Si–O bond cleavage in SiF3-OSi(OSiH3)3 (a cluster model of SiO2) by H3PO4 in aqueous solution, 3 further explicit waters, etchant at 1 mol/L, associative path | LC-ωPBE-D3(BJ)/SMD//B3LYP-D4 (remark: this method missed its lab check; the change with temperature is unreliable) | log10 of the Eyring rate per bond in s⁻¹ (80 °C, 1 mol/L of etchant): 4.0 | log10 of the Eyring rate per bond in s⁻¹ (160 °C, 1 mol/L of etchant): 3.6
wz-GaN:Mg,Nb with 4.17% Mg and 2.08% Nb as percentages of all cation sites, stress-free, one quasi-random Ga45Mg2NbN48 cell | r2SCAN+rVV10 (remark: not checked against measurements) | lattice constant a: 3.191 Å | lattice constant c: 5.183 Å
V_O with H and F added, near the amorphous Al2O3/amorphous InGaZn4O7 interface, 0.2 Å into the amorphous Al2O3 from interface 1 | HISS (remark: one site in one model; one charge is only metastable; the same calculation in HSE06 missed its lab check) | transition level above valence band of amorphous InGaZn4O7 (+2/+1): 5.43 eV
W(110) (clean surface), C atom (in CH3; bonded to 3 H, and to 3 W of the surface; one of 2 alike) of reacted HfCp2Me2 (split into C10H10Hf (on W) and 2 × CH3 (on W)), coverage 0.88 per nm² | r2SCAN ΔSCF on r2SCAN+rVV10 geometries (remark: its lab check passed, but had no case like this; other products may be lower) | core-level C 1s binding energy (from the Fermi level, calibrated to one measured line): 284.37 eV
HfN (Fm-3m, no. 225), in tension along [100], other stresses relaxed | r2SCAN meta-GGA | Young's modulus (at small strain): 608 GPa
ZnO(10-10) (wurtzite, clean surface), Cl atom (in Cl3Hf; bonded to Hf) of the adsorbed product of the step HfCl4 → HfCl3* + Cl*, coverage 0.75 per nm² | HSE06 ΔSCF on r2SCAN+rVV10 geometries (remark: not checked against measurements; the product may have lower forms) | core-level Cl 2p3/2 binding-energy shift (relative to Cl bonded to Hf in gaseous HfCl4): -1.31 eV
SnS2 on GaSe (antiparallel heterobilayer, AbbA AcB stacking), sites lettered from the bottom, anions in capitals, strained to a common lattice | rev-vdW-DF2 (remark: not checked against measurements) | electrostatic potential step (vacuum above minus below): -42.5 mV
SiH3CH2CHCH2 on the mixed cobalt/silicon-terminated CoSi (100) surface | RPBE//rev-vdW-DF2 (remark: the same calculation in rev-vdW-DF2 missed its lab check on binding energies; some starts fell apart, so it may be short-lived) | harmonic free energy of adsorption at 10 Pa (200 °C): 0.41 eV | harmonic free energy of adsorption at 10 Pa (300 °C): 0.70 eV | harmonic free energy of adsorption at 10 Pa (400 °C): 0.99 eV
amorphous indium zinc oxide with an atomic In:Zn ratio of 5:1, O atom (bonded to 4 In at 2.19 to 2.25 Å), defect-free, quenched sample 2 | r2SCAN meta-GGA (remark: such values missed their lab check; a learned potential made the glass; the sign means little, as η is near 1) | quadrupole coupling C_Q of ¹⁷O: -1.40 MHz | field-gradient asymmetry η: 0.97
amorphous indium zinc oxide with an atomic In:Zn ratio of 1:3, defect-free, quenched sample 4 | r2SCAN ΔSCF (remark: such values missed their lab check; a learned potential made the glass) | change in the mean binding-energy difference O 1s less In 3d (relative to crystalline In2O3): 0.03 eV | change in the mean binding-energy difference O 1s less Zn 2p (relative to crystalline ZnO): -0.53 eV
gas-phase ligand exchange BCl3 + Al(N(CH3)2)3 → BCl2N(CH3)2 + Al(N(CH3)2)2Cl | PW6B95-D3(BJ)//ωB97X-D3(BJ) (remark: not checked against measurements) | reaction enthalpy at 298 K: -148.7 kJ/mol
rutile TiO2 with 1 Zr for Ti in 8 formula units, (110) film at +2% biaxial strain, space group Cm, the ideal rutile cell's axes a ≤ b, single domain at 0 K and fixed strain | r2SCAN+rVV10 with PBEsol's Born charges and ε∞ (remark: this method missed its lab check; functionals disagree on how polar it is; for one orientation of the dopants; the cell is polar, so this may be a frozen ferroelectric's response; its symmetry isn't settled; undoped rutile TiO2 comes out much too soft) | lowest principal static permittivity: 109 | middle principal static permittivity: 1260 | highest principal static permittivity: 4030